{"compound": "Ga2Cu2SO3", "space_group": "Cm, No. 8", "method": "SevenNet-0 (machine-learned potential)", "lowest zone-centre optic mode frequency (negative when imaginary) [1/cm]": 73.28}